Computed values

| formula | symmetry | theory | surface energy [J/m2] |
|---|---|---|---|
| (110)-oriented In₂BiP surface | I-42d | r2SCAN+rVV10 | 0.57 |